First-principles data

YGe3 (C2/c), Lu substituting for Y, 1 in 8 by r2SCAN meta-GGA -> substitution energy E_sub 0.32 eV